Calculated properties

DFT-PBEsol run on ordered Sn0.5Ge0.5P (I-42d) finished: E_form = 0.13 eV per atom
mTASK run on ScSb3Se2Te4 (Pm) (remark: doubtful) finished: effective mass of electrons = 0.28 m_e